## Th₂S₂SeH₂, Te_Se in a sheet, 1 of 4 replaced
HSE results
remark: doubtful: it includes the strain energy of another functional's geometry
substitution energy: 0.99 eV

## Ru₂Ir₃Co₂ (space group No. 12), (001) face, thickness t = 15.6 Å
GGA-PBEsol results
surface energy: 3.14 J/m²

## MgY2Ga2 (space group P4/mbm)
HSE results
density of states within about 0.2 eV of the Fermi level: 0.527 states/eV per atom

## SrYSb (space group I4/mmm), (001) surface, 8.6 Å film
r²SCAN results
mean distance to the nearest neighbour: 3.347 Å
distance between the film's outermost nuclei: 5.962 Å
shortest distance between two atoms: 3.267 Å

## Co₂Pt₂Ni₃ (space group No. 12), (100) face, thickness t = 12.0 Å
HSE12s results
theoretical band gap: 0.00 eV

## PdNi₃In₆ (space group No. 156), (112̄0) face, thickness t = 6.6 Å
GGA-PBEsol results
remark: doubtful
density of states within about 0.2 eV of the Fermi level: 0.493 states/eV per atom

## Ga₄Al₄P₅As₃ (space group No. 25), neutral Pᵢ, 32-atom supercell, referenced to the pure elements
rSCAN results
remark: doubtful: it includes the strain energy of another functional's geometry
formation energy: 3.56 eV

## LiTiNO (space group No. 59), neutral V_O, 32 atoms per supercell
GGA-PBEsol results
remark: doubtful
net spin moment of the cell: 0.434 μB
largest spin moment on one atom: 0.029 μB

## K₂Na₂SeTe (space group No. 99), As_Te, 1 of 8 replaced
r²SCAN results
theoretical widest gap near the Fermi level: 1.737 eV
theoretical gap between filled and empty levels: 0.000 eV

## MnFeAl₄ (space group No. 123)
SevenNet-l3i5 (machine-learned potential) results
volume: 13.0 Å³ per atom

## Bi₂Se₂Te, 2D sheet
HSE results
lattice constant a: 4.220 Å
height between the outermost atoms: 7.072 Å

## strontium selenate (space group No. 63)
r2SCAN+D3(BJ)-ATM results
formation energy: -1.87 eV per atom
experiment: SrSeO4 (P21/c): formation enthalpy = -1143 kJ/mol, or -1.974 eV/atom (298 K)

## TiNb₂C (space group No. 31)
r²SCAN results
density of states within about 0.4 eV of the Fermi level: 0.585 states/eV per atom
energy of mixing from Nb3C and Ti3C in the Pmmn structure: -2.137 meV/atom

## MnCo4Ru (space group Amm2)
r²SCAN results
remark: doubtful: it includes the strain energy of another functional's geometry
formation energy: 0.27 eV per atom

## CaCu₂Si (space group No. 166)
PET-OMat-S (machine-learned potential) results
formation energy: -0.31 eV per atom

## Ni₃Te₂Se₄ (space group No. 12)
SevenNet-l3i5 (machine-learned potential) results
volume: 19.5 Å³ per atom